{"formula": "GeS2 in non-crystalline form", "case": "reaction S-S + HBr → S-Br + H-S of one molecule with one S-S bond, at one 2.06 Å bond picked for a low product, with the attacked S bonded to 1 S and 1 Ge, and the leaving S to 1 S and 1 Ge at an angle of 114° to the bond, before the molecule comes", "xc": "r2SCAN+rVV10", "remark": "a learned potential made the glass", "Bader atomic charge Q of the attacked sulfur centre [e]": -0.30, "Bader charge of the leaving sulfur [e]": -0.30}